First-principles data

When 2D TiOBr2 (monolayer, NbOI2 prototype) (row-alternating antipolar phase, in-plane cell taken from the polar form) is calculated with r2SCAN+rVV10 (remark: not checked against measurements), the energy relative to the polar form is 0.3 meV per 8-atom cell.

When 2D ZrOF2 (monolayer, NbOI2 prototype) (paraelectric reference structure, lattice constants of the ferroelectric phase) is calculated with r2SCAN+rVV10 (remark: not checked against measurements; it has no polar well), the energy relative to the polar form is 0.0 meV per 8-atom cell.